Simulation summary

crystal & symmetry & system & method & remark & result \\
\hline
Rh & Fm-3m & -1% biaxial strain in the (110) plane & DFT (r2SCAN) & - & density of states within about 0.2 eV of the Fermi level 1.236 states/eV per atom; mean Fermi velocity 6.403 10⁵ m/s; energy relative to the unstrained cell 5.211 meV/atom; mean in-plane stress, positive in tension -6.195 GPa \\
tetragonal yttrium dicarbide & - & +2% [110] uniaxial strain, lateral dimensions fixed & hybrid DFT (HSE06) & - & density of states within about 0.2 eV of the Fermi level 0.220 states/eV per atom; mean Fermi velocity 10.50 10⁵ m/s; energy relative to the unstrained cell 3.622 meV/atom; uniaxial stress, positive in tension 4.014 GPa \\
Mg5NiIn & P4/mmm & -0.75% biaxial strain in the (001) plane & DFT (r2SCAN) & - & density of states within about 0.2 eV of the Fermi level 0.374 states/eV per atom; mean in-plane stress, positive in tension -0.421 GPa \\
Fe₂Pd₃Ni₃ & #6 & (001) biaxial strain, ε∥ = +1.5%, ε⊥ = 0 & AM05 & - & density of states within about 0.2 eV of the Fermi level 1.090 states/eV per atom; spin polarisation near the Fermi level -67.59 %; largest spin moment on one atom 2.842 μB \\
Nb₅Pb & #65 & +0.5% isotropic strain within the (010) plane & hybrid DFT (HSE06) & - & density of states within about 0.2 eV of the Fermi level 0.635 states/eV per atom; energy relative to the unstrained cell 0.781 meV/atom; mean in-plane stress, positive in tension 1.258 GPa \\
RhCo₄ & #87 & - & DFT-LDA & - & density of states within about 0.2 eV of the Fermi level 1.345 states/eV per atom; spin polarisation near the Fermi level -45.63 %; largest spin moment on one atom 1.729 μB \\
Ti₂Nb₇ & #12 & at 2 GPa & DFT-LDA & - & density of states within about 0.2 eV of the Fermi level 1.562 states/eV per atom \\
La₄NiPt₃Sn₂ & #8 & -1% isotropic strain within the (010) plane & r2SCAN+rVV10 & - & density of states within about 0.2 eV of the Fermi level 0.677 states/eV per atom \\
V3GeN & Cmcm & - & optB86b-vdW & - & density of states within about 0.2 eV of the Fermi level 0.776 states/eV per atom \\
Co₅Ni₃Pt₂ & #38 & - & HISS & - & density of states within about 0.2 eV of the Fermi level 0.292 states/eV per atom; spin polarisation near the Fermi level -28.93 %; largest spin moment on one atom 2.293 μB \\
AuCu & #221 & -1.2% isotropic strain within the (001) plane & DFT (PBEsol) & - & density of states within about 0.2 eV of the Fermi level 0.303 states/eV per atom; mean Fermi velocity 10.78 10⁵ m/s; mean in-plane stress, positive in tension 0.950 GPa \\
FeCoNi₂B₄ & #6 & +3% [100] uniaxial strain & DFT-LDA & - & density of states within about 0.2 eV of the Fermi level 0.466 states/eV per atom \\
rutile vanadium(IV) oxide & - & - & MN15-L & - & density of states within about 0.2 eV of the Fermi level 0.418 states/eV per atom; spin polarisation near the Fermi level 100 %; largest spin moment on one atom 1.256 μB \\
MnPtS₂ & #166 & - & DFT (r2SCAN) & doubtful: it relaxed to a cell whose proportions differ from the given one's by over 8% & density of states within about 0.2 eV of the Fermi level 0.536 states/eV per atom; mean Fermi velocity 3.587 10⁵ m/s; spin polarisation near the Fermi level 9.70 %; largest spin moment on one atom 3.433 μB \\
Nb₇Co & #200 & - & DFT (PBEsol) & - & density of states within about 0.2 eV of the Fermi level 1.189 states/eV per atom \\
La₂Pd₂Tl & #127 & at 4.5 GPa & WC & doubtful & density of states within about 0.2 eV of the Fermi level 0.542 states/eV per atom \\